Calculated properties

hcp Pb (space group P63/mmc), (10-10) slab, 12.0 Å film by PBEsol -> average distance from each atom to its closest neighbor 3.347 Å, slab thickness between the outermost nuclei 9.328 Å, shortest interatomic contact 3.296 Å
trigonal Co2AlSi2 (space group P-3m1), (0001) slab, 13.9 Å film by PBE -> average distance from each atom to its closest neighbor 2.313 Å, slab thickness between the outermost nuclei 12.35 Å, shortest interatomic contact 2.247 Å
CaF2, (010) film, about 8 Å thick, with Cl for the outermost F by PBE -> average distance from each atom to its closest neighbor 2.347 Å, thickness t measured between outermost atomic centres 8.238 Å, nearest-neighbor distance between a substituted site and the rest of the film 2.578 Å
monoclinic Cu2GeSe3 (space group Cc), (010) slab, 17.6 Å film by PBEsol -> average distance from each atom to its closest neighbor 2.367 Å, slab thickness between the outermost nuclei 16.19 Å, shortest interatomic contact 2.323 Å
rhombohedral CdSnAs2 (space group R-3m), (11-20) slab, 7.9 Å film by PBEsol -> average distance from each atom to its closest neighbor 2.706 Å, slab thickness between the outermost nuclei 6.034 Å, shortest interatomic contact 2.685 Å
δ′-NbN (space group P63/mmc), (10-10) surface, 10.2 Å film by r2SCAN -> average distance from each atom to its closest neighbor 2.170 Å, slab thickness between the outermost nuclei 9.056 Å, shortest interatomic contact 2.136 Å
In2PSb (space group P3m1), (11-20) surface, 6.6 Å film by PBEsol -> average distance from each atom to its closest neighbor 2.599 Å, slab thickness between the outermost nuclei 5.171 Å, shortest interatomic contact 2.503 Å
FeCl3, two-dimensional (2D) nanosheet by PBE (remark: not the ground state) -> average distance from each atom to its closest neighbor 2.403 Å, thickness t measured between outermost atomic centres 2.763 Å, lattice constant a 6.188 Å, average distance d_avg from Fe to the 6 nearest atoms 2.403 Å
monoclinic NaBiO2 (space group C2/c), (001) slab, 4.8 Å film by PBE -> average distance from each atom to its closest neighbor 2.148 Å, slab thickness between the outermost nuclei 2.562 Å, shortest interatomic contact 2.042 Å
α-Al2O3 (space group R-3c), (0001) slab, 6.6 Å film by PBE -> average distance from each atom to its closest neighbor 1.790 Å, slab thickness between the outermost nuclei 4.372 Å, shortest interatomic contact 1.701 Å
rhombohedral ZrVWC2 (space group R3m), (11-20) slab, 6.2 Å film by PBEsol -> average distance from each atom to its closest neighbor 2.034 Å, slab thickness between the outermost nuclei 4.870 Å, shortest interatomic contact 1.962 Å
orthorhombic Mg5ZnO6 (space group Cmmm), (010) slab, 6.3 Å film by r2SCAN -> average distance from each atom to its closest neighbor 2.091 Å, slab thickness between the outermost nuclei 4.355 Å, shortest interatomic contact 2.078 Å
MnP-type IrSi, (100) slab, 5.6 Å film by PBE -> average distance from each atom to its closest neighbor 2.357 Å, slab thickness between the outermost nuclei 4.662 Å, shortest interatomic contact 2.352 Å
hexagonal MoRu (space group P-6m2), (11-20) slab, 6.9 Å film by PBE -> average distance from each atom to its closest neighbor 2.605 Å, slab thickness between the outermost nuclei 5.337 Å, shortest interatomic contact 2.572 Å
MnS2 (space group P-1), sheet, 2 layers by r²SCAN+D3(BJ) -> average distance from each atom to its closest neighbor 2.204 Å, thickness t measured between outermost atomic centres 9.113 Å, mean layer spacing 5.921 Å
rhombohedral ScZnInO4 (space group R3m), (11-20) slab, 6.8 Å film by PBEsol -> average distance from each atom to its closest neighbor 1.971 Å, slab thickness between the outermost nuclei 5.257 Å, shortest interatomic contact 1.880 Å
trigonal InGaAlAs3 (space group P3m1), (11-20) slab, 10.4 Å film by PBE -> average distance from each atom to its closest neighbor 2.502 Å, slab thickness between the outermost nuclei 9.244 Å, shortest interatomic contact 2.446 Å
orthorhombic Zr3RhCu2 (space group Cmmm), (100) slab, 6.8 Å film by PBEsol -> average distance from each atom to its closest neighbor 2.698 Å, slab thickness between the outermost nuclei 4.670 Å, shortest interatomic contact 2.647 Å
R-Nb2O5 (space group C2/m), (100) surface, 12.9 Å film by PBE -> average distance from each atom to its closest neighbor 1.850 Å, slab thickness between the outermost nuclei 11.04 Å, shortest interatomic contact 1.758 Å
tetragonal KBiS2 (space group P4/mmm), (110) slab, 11.8 Å film by PBEsol -> average distance from each atom to its closest neighbor 2.735 Å, slab thickness between the outermost nuclei 10.06 Å, shortest interatomic contact 2.576 Å
tetragonal IrPdGe (space group P4/nmm), (100) slab, 5.8 Å film by PBE -> average distance from each atom to its closest neighbor 2.483 Å, slab thickness between the outermost nuclei 4.113 Å, shortest interatomic contact 2.467 Å
Co2Ni2Cu, film with its surfaces parallel to the (001) planes, about 12 Å thick (on the ordered crystal's own axes), with Pt for the outermost Co by PBEsol -> average distance from each atom to its closest neighbor 2.444 Å, thickness t measured between outermost atomic centres 11.52 Å, nearest-neighbor distance between a substituted site and the rest of the film 2.528 Å
monoclinic In5P3As2 (space group Cm), (010) slab, 6.4 Å film by PBE -> average distance from each atom to its closest neighbor 2.587 Å, slab thickness between the outermost nuclei 4.885 Å, shortest interatomic contact 2.544 Å
W2MoS5Se (space group Cm), sheet, 1 layer by PBE+D3(BJ) -> average distance from each atom to its closest neighbor 2.418 Å, thickness t measured between outermost atomic centres 3.326 Å, lattice constant a 3.179 Å, lattice constant b 16.50 Å